Computed values

DFT-PBEsol run on diffusion of the pair of substitutional Ta and a vacancy on Si sites along the (114)[1-10] symmetric tilt grain boundary in C11b MoSi2 (remark: not checked against measurements; may be too low, as the bulk's cell is small) finished: segregation energy of the defect from the MoSi2 lattice interior (negative = trapped at the boundary) = -4.03 eV